Calculations on Na6HfO5 (I4mm) with r2SCAN meta-GGA yield an electron DOS mass m_de of 0.44 m₀, a conduction band effective density of states N_c at 300 K of 7.4e+18 cm^-3, an energy offset of the second conduction band from the first of 3.12 eV, a m_h* of 4.1 m₀, a density of states effective mass of holes of 4.0 m₀ and a valence-band effective DOS at 300 K of 2e+20 cm^-3.

With r2SCAN meta-GGA, we obtain for Ca4Mg4O(PO4)4F3 (C2, monoclinic) an electron DOS mass m_de of 13 m₀, a conduction band effective density of states N_c at 300 K of 1.2e+21 cm^-3, an energy offset of the next same-spin conduction band of 4.62 eV, an energy of the opposite-spin conduction band minimum above the CBM of 4.64 eV, a m_h* of 12 m₀ and a density of states effective mass of holes of 14 m₀.